{"compound": "2H-SnS2", "system": "atomically thin sheet, 1 layer thick", "method": "PBE+D2", "electron affinity [eV]": 5.19, "experiment": "SnS2 (P-3m1): electron affinity 4.2 eV"}
{"compound": "NbVC", "space_group": "P3m1", "system": "(11-20) surface, 6.0 Å film", "method": "DFT-r2SCAN", "density of states within about 0.2 eV of the Fermi level [states/eV per atom]": 0.858}
{"compound": "BaCO3", "space_group": "C2/m", "system": "(100) surface, 10.1 Å film", "method": "MACE-MPA-0 (machine-learned potential)", "surface energy [J/m2]": 0.41}
{"compound": "Mg2PCl", "space_group": "P3m1, no. 156", "method": "HSE06@PBE", "theoretical band gap [eV]": 2.56}
{"compound": "Sn2SiGeO8", "space_group": "Pmmm", "method": "rigid-ion Morse (force field)", "elastic Debye temperature [K]": 667.6}
{"compound": "SiCO4", "space_group": "C2221, no. 20", "method": "SevenNet-0+D3(BJ) (machine-learned potential)", "bulk modulus [GPa]": 53}
{"compound": "Al2GaB3N3P3", "space_group": "P31m", "system": "neutral P vacancy, 36-atom cell, from the pure elements", "method": "PET-OMat-S+D3(BJ) (machine-learned potential)", "formation energy [eV]": 5.76}
{"compound": "CsBr", "space_group": "I4/mmm, no. 139", "system": "neutral Br interstitial (Br_i), -1.5% biaxial strain in the (001) plane, 32-atom supercell", "method": "DFT-PBE", "largest shift of a host atom [Å]": 0.331}
{"compound": "Te5Se", "space_group": "C2", "method": "r2SCAN+rVV10", "remark": "doubtful: it includes the strain energy of another functional's geometry", "energy of mixing from Se and Te in the P3121 structure [meV/atom]": -2.279}
{"compound": "GeSi2N4", "space_group": "Pm, no. 6", "system": "In substitutional on Ge (InGe) (site 1 of 2), 1 out of 4", "method": "SevenNet-0 (machine-learned potential)", "substitution energy [eV]": 3.01}
{"compound": "NaV3O8", "space_group": "P21/m, no. 11", "system": "neutral O vacancy (Vac_O) (site 6 of 8), supercell of 48 atoms", "method": "DFT-r2SCAN", "net spin moment of the cell [μB]": 2, "largest spin moment on one atom [μB]": 0.706}
{"compound": "SnMoS2Se2", "space_group": "P3m1", "system": "neutral Se-on-Sn antisite (next to 6 Se), 36-atom cell", "method": "r2SCAN+rVV10", "mean outward shift of the defect site's first shell of neighbours [Å]": 0.091, "largest shift of a host atom [Å]": 0.346}
{"compound": "TiMo", "system": "(010)-cut slab, parent-cubic {110} orientation, thickness of about 12 Å, with replacement of the outermost titanium by tantalum", "method": "DFT-PBEsol", "work function [eV]": 4.83}
{"compound": "Zr3TaC4", "space_group": "Pm-3m", "method": "DFT-PBEsol", "volume [Å³/atom]": 12.2}
{"compound": "(10-10)-oriented MgAg surface", "space_group": "R-3m, no. 166", "system": "t_film = 4.3 Å", "method": "DFT-PBE", "remark": "doubtful: it includes the strain energy of another functional's geometry", "surface energy [J/m2]": 0.93}
{"compound": "VMo3S8", "space_group": "Pm, no. 6", "method": "r2SCAN+D3(BJ)", "density of states within about 0.4 eV of the Fermi level [states/eV per atom]": 0.408}